First-principles data

crystal, system, theory, remark, work function [eV]
MoSnS2Se2, "isolated sheet, on the lattice of ZrSnS2Se2", DFT (r2SCAN), doubtful, 5.8
SbVSe4, "isolated sheet, +1.6% uniaxial strain in its plane, at right angles to a shortest lattice vector", DFT (LDA), -, 5.3
MnFeSSe, "isolated sheet, +2.4% uniaxial strain in its plane, at right angles to a shortest lattice vector", DFT (LDA), doubtful, 4.7
NiClI, sheet, DFT-PBEsol, doubtful, 5.8
PbTl2GeTe2, isolated sheet, DFT-PBE, doubtful, 5.2
ZnAl2S4, isolated sheet, DFT-PBEsol, doubtful, 6.5
HfZrBi2Br2, "isolated sheet, +1.5% biaxial strain in its plane", rVV10, -, 4.4
VSn3S8, "sheet, +3% biaxial strain in its plane", DFT-PBEsol, "doubtful: the cells may be in different spin or electronic states, so their differences needn't come from the stated change", 6.2
CuTe, "isolated sheet, +1.5% biaxial strain in its plane", DFT (r2SCAN), -, 4.6
Hf3TiTe8, isolated sheet, DFT-PBEsol, -, 4.8
NbMoSe4, "isolated sheet, +1.6% biaxial strain in its plane", DFT-PBE, -, 5.5
VNi3Te8, "isolated sheet, +2.25% biaxial strain in its plane", DFT (LDA), -, 4.8
CuZn2I6, isolated sheet, hybrid DFT (HSE06), doubtful: this k-mesh is coarse for a metal, 5.7
Ta2GeO2, sheet, DFT-PBE, -, 4.9
SnSiSSe3, "isolated sheet, -1.2% biaxial strain in its plane", DFT (LDA), doubtful, 5.7
NbMoS4, sheet, DFT-PBEsol, -, 6.1
CoTe2, "sheet, -1% biaxial strain in its plane", MS2, -, 5.4
Nb2Se3Te, "isolated sheet, +3% biaxial strain in its plane", DFT (r2SCAN), doubtful, 5.6
MoReSe4, "isolated sheet, on the lattice of MoReS4", DFT (LDA), -, 4.4
CuO, "isolated sheet, on the lattice of SnO", MS2, -, 4.5
CuCl2, "isolated sheet, -3% uniaxial strain in its plane, at right angles to a shortest lattice vector", DFT-PBE, -, 6.5
In2GaSe4, sheet, RPBE, doubtful, 4.0
Bi3TiTe6, isolated sheet, DFT-PBEsol, doubtful, 4.6
TaS2, isolated sheet, BLYP, -, 4.9
NbW2S6, "isolated sheet, +2.4% uniaxial strain along a shortest lattice vector, other dimensions held", DFT-PBE, -, 5.9
TiVO4, isolated sheet, DFT-PBEsol, -, 6.2
ZrSnSe4, "isolated sheet, +0.5% uniaxial strain along a shortest lattice vector", DFT-PBEsol, -, 5.8
Ge3S2Se4, isolated sheet, DFT (LDA), doubtful, 5.7
HfNbS4, "isolated sheet, -1.2% uniaxial strain along a shortest lattice vector", DFT-PBEsol, -, 5.5
NbSe2, "isolated sheet, +2.4% biaxial strain in its plane", DFT-PBEsol, -, 5.7
MoReS2Se2, "isolated sheet, +3% uniaxial strain in its plane, at right angles to a shortest lattice vector", PBE+SOC, doubtful, 4.8
ZrSn2STe4Se, isolated sheet, revPBE, doubtful, 5.0